r2SCAN run on In-Zn-O in the amorphous phase (In:Zn at. ratio 1:2), O atom (of a hydroxyl; neighbours In at 2.12 Å (which has 6 O), In at 2.14 Å (6 O); H at 0.978 Å; 0.98 Å from the defect) at interstitial H (charge +1; as a hydroxyl; nearest metals Zn at 2.3 Å, In at 2.5 Å, In at 2.6 Å, In at 2.8 Å and In at 2.9 Å) (remark: such values missed their lab check; a learned potential made the glass; the sign means little, as η is near 1) finished: nuclear quadrupole coupling constant C_Q of ¹⁷O = 5.22 MHz, quadrupole asymmetry parameter η = 0.90
r2SCAN run on amorphous 2:3:1 indium-gallium-zinc oxide, O atom (bonded to 1 In and 2 Ga; 2.75 Å from the defect) at an O vacancy holding one H (charge -1; as H on metal; the missing O was bonded to 2 In and 2 Ga; nearest metals Ga at 1.8 Å, In at 2.4 Å, Ga at 2.5 Å, In at 3.1 Å and In at 3.3 Å) (remark: such values missed their lab check; a learned potential made the glass; it may ionize in a larger cell; metals trap two of the electrons, and in HSE06 such forms are almost never as stable as charge +1) finished: nuclear quadrupole coupling constant C_Q of ¹⁷O = 4.20 MHz, quadrupole asymmetry parameter η = 0.51
r2SCAN run on In-Zn-O in the amorphous phase (In:Zn at. ratio 2:1), O atom (bonded to 4 In; to 3 In without the defect; 3.73 Å from the defect) at interstitial H (charge -1; as H on metal; nearest metals In at 1.8 Å, In at 1.9 Å, Zn at 2.6 Å, In at 3.2 Å and Zn at 3.5 Å) (remark: such values missed their lab check; a learned potential made the glass; usually not the lowest form at this charge) finished: nuclear quadrupole coupling constant C_Q of ¹⁷O = 2.82 MHz, quadrupole asymmetry parameter η = 0.53
LAK on r²SCAN geometries run on Ga-Zn-O in the amorphous phase (Ga:Zn at. ratio 2:1), O atom (bonded to 3 Ga; 2.61 Å from the defect) at an O vacancy (charge 0; the missing O was bonded to 2 Ga and 1 Zn; nearest metals Ga at 1.2 Å, Ga at 1.5 Å, Zn at 2.7 Å, Ga at 3.5 Å and Zn at 3.6 Å) (remark: such values missed their lab check; a learned potential made the glass; includes a lasting rearrangement of the glass) finished: nuclear quadrupole coupling constant C_Q of ¹⁷O = 5.09 MHz
r2SCAN run on amorphous 1:2:1 indium-gallium-zinc oxide, O atom (bonded to 1 In and 2 Ga; 3.30 Å from the defect) at an O vacancy holding one H (charge -1; as H on metal; the missing O was bonded to 1 In, 1 Ga and 1 Zn; nearest metals Ga at 1.8 Å, Zn at 2.1 Å, In at 2.6 Å, Zn at 3.0 Å and Ga at 3.2 Å) (remark: such values missed their lab check; a learned potential made the glass; it may ionize in a larger cell; metals trap two of the electrons, and in HSE06 such forms are almost never as stable as charge +1) finished: nuclear quadrupole coupling constant C_Q of ¹⁷O = 5.61 MHz, quadrupole asymmetry parameter η = 0.85
HSE06 on r²SCAN geometries run on amorphous In-Ga oxide (In:Ga = 1:1), O atom (bonded to 2 In and 1 Ga; 2.89 Å from the defect) at interstitial H (charge -1; as H on metal; nearest metals Ga at 1.7 Å, Ga at 2.0 Å, In at 3.1 Å, In at 3.1 Å and In at 3.3 Å) (remark: such values missed their lab check; a learned potential made the glass; usually not the lowest form at this charge) finished: nuclear quadrupole coupling constant C_Q of ¹⁷O = 4.95 MHz
r2SCAN run on Ga-Zn-O in the amorphous phase (Ga:Zn at. ratio 1:5), O atom (bonded to 4 Zn at 1.94 to 2.09 Å), pristine, quenched model 6 (remark: such values missed their lab check; a learned potential made the glass) finished: nuclear quadrupole coupling constant C_Q of ¹⁷O = 1.81 MHz, quadrupole asymmetry parameter η = 0.88
HSE06 on r²SCAN geometries run on amorphous In-Zn oxide (In:Zn = 1:5), O atom (bonded to 4 Zn at 1.94 to 2.00 Å) (the 3rd highest in coupling of 3 such), defect-free, quenched sample 3 (remark: such values missed their lab check; a learned potential made the glass) finished: nuclear quadrupole coupling constant C_Q of ¹⁷O = 1.52 MHz
r2SCAN run on amorphous 1:4:1 indium-gallium-zinc oxide, O atom (bonded to 1 Ga and 2 Zn; 3.04 Å from the defect) at an O vacancy (charge 0; the missing O was bonded to 1 In and 2 Ga; nearest metals In at 1.2 Å, Ga at 1.6 Å, Ga at 3.2 Å, Ga at 3.3 Å and Ga at 3.4 Å) (remark: such values missed their lab check; a learned potential made the glass; includes a lasting rearrangement of the glass) finished: nuclear quadrupole coupling constant C_Q of ¹⁷O = 6.15 MHz, quadrupole asymmetry parameter η = 0.36
HSE06 on r²SCAN geometries run on amorphous 1:3:2 indium-gallium-zinc oxide, O atom (bonded to 2 Ga and 1 Zn; 2.24 Å from the defect) at interstitial H (charge -1; as a hydroxyl; nearest metals Ga at 2.4 Å, Ga at 2.7 Å, Ga at 2.7 Å, In at 2.7 Å and In at 2.8 Å) (remark: such values missed their lab check; a learned potential made the glass; metals trap two of the electrons, and in HSE06 such forms are almost never as stable as charge +1) finished: nuclear quadrupole coupling constant C_Q of ¹⁷O = 4.46 MHz
r2SCAN run on amorphous 5:1:6 indium-gallium-zinc oxide, O atom (bonded to 3 In; 2.58 Å from the defect) at interstitial H (charge +1; as a hydroxyl; nearest metals Zn at 2.4 Å, Ga at 2.5 Å, In at 2.7 Å, In at 2.7 Å and In at 3.0 Å) (remark: such values missed their lab check; a learned potential made the glass; includes a lasting rearrangement of the glass) finished: nuclear quadrupole coupling constant C_Q of ¹⁷O = 4.32 MHz, quadrupole asymmetry parameter η = 0.78
LAK on r²SCAN geometries run on am-Ga2O3, O atom (bonded to 4 Ga; 2.34 Å from the defect) at an O vacancy (charge 0; the missing O was bonded to 3 Ga; nearest metals Ga at 1.4 Å, Ga at 1.7 Å, Ga at 2.5 Å, Ga at 3.3 Å and Ga at 3.4 Å) (remark: such values missed their lab check; a learned potential made the glass) finished: nuclear quadrupole coupling constant C_Q of ¹⁷O = 2.47 MHz
LAK on r²SCAN geometries run on Ga-Zn-O in the amorphous phase (Ga:Zn at. ratio 1:1), O atom (bonded to 1 Ga and 3 Zn; 2.92 Å from the defect) at an O vacancy holding one H (charge -1; as H on metal; the missing O was bonded to 1 Ga and 3 Zn; nearest metals Ga at 1.8 Å, Zn at 2.6 Å, Zn at 2.6 Å, Zn at 2.7 Å and Ga at 2.8 Å) (remark: such values missed their lab check; a learned potential made the glass; metals trap two of the electrons; includes a lasting rearrangement of the glass) finished: nuclear quadrupole coupling constant C_Q of ¹⁷O = 3.45 MHz
LAK on r²SCAN geometries run on amorphous 1:3:6 indium-gallium-zinc oxide, O atom (bonded to 1 Ga and 3 Zn; 3.67 Å from the defect) at an O vacancy (charge +2; the missing O was bonded to 1 In and 3 Zn; nearest metals Zn at 2.2 Å, Zn at 2.2 Å, Zn at 2.3 Å, In at 2.4 Å and Zn at 3.0 Å) (remark: such values missed their lab check; a learned potential made the glass; includes a lasting rearrangement of the glass) finished: nuclear quadrupole coupling constant C_Q of ¹⁷O = -1.76 MHz
LAK on r²SCAN geometries run on amorphous In-Ga-Zn oxide (In:Ga:Zn = 3:1:2), O atom (bonded to 1 In, 1 Ga and 2 Zn; 2.99 Å from the defect) at an O vacancy (charge 0; the missing O was bonded to 1 In and 2 Zn; nearest metals Zn at 1.7 Å, Zn at 1.8 Å, In at 1.8 Å, In at 3.2 Å and Ga at 3.5 Å) (remark: such values missed their lab check; a learned potential made the glass; the sign means little, as η is near 1) finished: nuclear quadrupole coupling constant C_Q of ¹⁷O = -2.22 MHz
r2SCAN run on In-Zn-O in the amorphous phase (In:Zn at. ratio 1:1), O atom (bonded to 1 In and 3 Zn; 3.87 Å from the defect) at interstitial H (charge +1; as a hydroxyl; nearest metals Zn at 2.3 Å, Zn at 2.3 Å, Zn at 2.6 Å, Zn at 2.9 Å and In at 3.0 Å) (remark: such values missed their lab check; a learned potential made the glass) finished: nuclear quadrupole coupling constant C_Q of ¹⁷O = -2.57 MHz, quadrupole asymmetry parameter η = 0.62
HSE06 on r²SCAN geometries run on In-Ga-O in the amorphous phase (In:Ga at. ratio 1:2), O atom (bonded to 1 In and 2 Ga; 3.57 Å from the defect) at interstitial H (charge -1; as H on metal; nearest metals Ga at 1.7 Å, In at 1.9 Å, Ga at 3.0 Å, Ga at 3.3 Å and In at 3.3 Å) (remark: such values missed their lab check; a learned potential made the glass; usually not the lowest form at this charge) finished: nuclear quadrupole coupling constant C_Q of ¹⁷O = 5.22 MHz
r2SCAN run on amorphous 2:1:2 indium-gallium-zinc oxide, O atom (bonded to 3 In and 1 Zn at 2.03 to 2.40 Å), pristine, quenched model 7 (remark: such values missed their lab check; a learned potential made the glass) finished: nuclear quadrupole coupling constant C_Q of ¹⁷O = 4.80 MHz, quadrupole asymmetry parameter η = 0.58
r2SCAN run on Ga-Zn-O in the amorphous phase (Ga:Zn at. ratio 5:1), O atom (bonded to 3 Ga; 2.95 Å from the defect) at interstitial H (charge -1; as H on metal; nearest metals Ga at 1.5 Å, Zn at 2.2 Å, Ga at 2.7 Å, Ga at 3.0 Å and Ga at 3.3 Å) (remark: such values missed their lab check; a learned potential made the glass; usually not the lowest form at this charge; includes a lasting rearrangement of the glass) finished: nuclear quadrupole coupling constant C_Q of ¹⁷O = 4.62 MHz, quadrupole asymmetry parameter η = 0.44
r2SCAN run on amorphous In-Ga oxide (In:Ga = 1:5), O atom (bonded to 1 In and 2 Ga at 1.85 to 2.20 Å), defect-free, quenched sample 7 (remark: such values missed their lab check; a learned potential made the glass) finished: nuclear quadrupole coupling constant C_Q of ¹⁷O = 4.56 MHz, quadrupole asymmetry parameter η = 0.74
LAK on r²SCAN geometries run on amorphous In-Ga-Zn oxide (In:Ga:Zn = 3:2:1), O atom (bonded to 1 In and 2 Ga; 2.99 Å from the defect) at an O vacancy with two H 2.1 and 4.1 Å away (charge +2; as one H on metal and a hydroxyl; the missing O was bonded to 1 In and 2 Ga; the metals nearest to the vacant site are Ga at 2.4 Å, In at 2.5 Å, Ga at 2.6 Å, In at 3.2 Å and In at 3.3 Å) (remark: such values missed their lab check; a learned potential made the glass) finished: nuclear quadrupole coupling constant C_Q of ¹⁷O = 5.29 MHz
HSE06 on r²SCAN geometries run on In-Zn-O in the amorphous phase (In:Zn at. ratio 5:1), O atom (bonded to 3 In; 3.54 Å from the defect) at an O vacancy holding one H (charge +1; as H on metal; the missing O was bonded to 2 In and 2 Zn; nearest metals Zn at 1.9 Å, In at 2.2 Å, In at 2.3 Å, Zn at 2.7 Å and In at 3.8 Å) (remark: such values missed their lab check; a learned potential made the glass) finished: nuclear quadrupole coupling constant C_Q of ¹⁷O = 3.23 MHz
HSE06 on r²SCAN geometries run on amorphous 3:1:1 indium-gallium-zinc oxide, O atom (bonded to 2 In and 1 Zn; 3.15 Å from the defect) at an O vacancy holding one H (charge -1; as H on metal; the missing O was bonded to 2 In and 2 Zn; nearest metals Zn at 1.7 Å, In at 1.9 Å, Zn at 2.2 Å, In at 2.4 Å and Zn at 3.3 Å) (remark: such values missed their lab check; a learned potential made the glass; it may ionize in a larger cell; metals trap two of the electrons, and in HSE06 such forms are almost never as stable as charge +1) finished: nuclear quadrupole coupling constant C_Q of ¹⁷O = 4.76 MHz
r2SCAN run on am-InGaZnO4, O atom (bonded to 1 In, 1 Ga and 1 Zn; to 2 In, 1 Ga and 1 Zn without the defect; 3.01 Å from the defect) at an O vacancy holding one H (charge -1; as H on metal; the missing O was bonded to 2 In and 2 Zn; nearest metals Zn at 1.8 Å, Zn at 2.0 Å, In at 2.1 Å, In at 2.6 Å and Zn at 3.8 Å) (remark: such values missed their lab check; a learned potential made the glass; it may ionize in a larger cell; metals trap two of the electrons, and in HSE06 such forms are almost never as stable as charge +1) finished: nuclear quadrupole coupling constant C_Q of ¹⁷O = 4.91 MHz, quadrupole asymmetry parameter η = 0.75
r2SCAN run on In-Ga-O in the amorphous phase (In:Ga at. ratio 3:1), O atom (bonded to 3 In and 1 Ga; 2.51 Å from the defect) at interstitial H (charge -1; as H on metal; nearest metals Ga at 1.7 Å, In at 2.0 Å, Ga at 2.6 Å, In at 3.6 Å and Ga at 3.7 Å) (remark: such values missed their lab check; a learned potential made the glass; usually not the lowest form at this charge) finished: nuclear quadrupole coupling constant C_Q of ¹⁷O = 2.36 MHz, quadrupole asymmetry parameter η = 0.88
r2SCAN run on amorphous 2:1:3 indium-gallium-zinc oxide, O atom (bonded to 2 In and 1 Ga at 1.86 to 2.18 Å), pristine, quenched model 7 (remark: such values missed their lab check; a learned potential made the glass) finished: nuclear quadrupole coupling constant C_Q of ¹⁷O = 4.03 MHz, quadrupole asymmetry parameter η = 0.44
HSE06 on r²SCAN geometries run on In-Ga-O in the amorphous phase (In:Ga at. ratio 2:1), O atom (bonded to 2 In and 1 Ga at 1.83 to 2.15 Å), pristine, quenched model 3 (remark: such values missed their lab check; a learned potential made the glass) finished: nuclear quadrupole coupling constant C_Q of ¹⁷O = 3.76 MHz
HSE06 on r²SCAN geometries run on amorphous Ga-Zn oxide (Ga:Zn = 1:2), O atom (bonded to 2 Ga and 1 Zn; 2.72 Å from the defect) at an O vacancy with one H 2.1 Å away (charge +1; as H on metal; the missing O was bonded to 3 Ga; the metals nearest to the vacant site are Ga at 1.9 Å, Ga at 2.2 Å, Ga at 2.4 Å, Zn at 2.6 Å and Zn at 2.7 Å) (remark: such values missed their lab check; a learned potential made the glass; the sign means little, as η is near 1) finished: nuclear quadrupole coupling constant C_Q of ¹⁷O = 5.67 MHz
HSE06 on r²SCAN geometries run on amorphous In-Ga-Zn oxide (In:Ga:Zn = 5:1:3), O atom (bonded to 2 In and 1 Zn; 3.91 Å from the defect) at an O vacancy holding one H (charge -1; as H on metal; the missing O was bonded to 2 In and 2 Zn; nearest metals In at 1.7 Å, In at 2.0 Å, Zn at 2.3 Å, Zn at 2.9 Å and Ga at 3.6 Å) (remark: such values missed their lab check; a learned potential made the glass; it may ionize in a larger cell; metals trap two of the electrons, and in HSE06 such forms are almost never as stable as charge +1) finished: nuclear quadrupole coupling constant C_Q of ¹⁷O = 5.45 MHz